crystal & space group & case & theory & remark & isotropic component of the ⁹¹Zr hyperfine tensor [MHz] \\
\hline
monoclinic ZrO2 & - & La_{Zr}–Nb_{Zr} complex, charge +1, spin 1/2, about C1 symmetry, nucleus: Zr with 7 O at 2.03 to 2.32 Å, 2.23 Å from the atom with the most spin & r2SCAN on HSE06 geometries & a lower, rearranged state exists; the isotropic part is numerically unsure by about 3 MHz; the isotropic part lacks core polarization; in a test radical the isotropic part was over 25% off the all-electron value & -3.41 \\
ordered Hf0.5Zr0.5O2 & Pc & W_{Hf}–V_{Hf} complex, polar orthorhombic phase, Hf and Zr in alternate (001) planes, charge -1, spin 1/2, about C1 symmetry, nucleus: Zr with 7 O at 2.01 to 2.28 Å, 2.15 Å from the atom with the most spin & DD-PBE0 on HSE06 geometries & this charge is never the stable one; the isotropic part is numerically unsure by about 3 MHz; the isotropic part lacks core polarization & 11.4 \\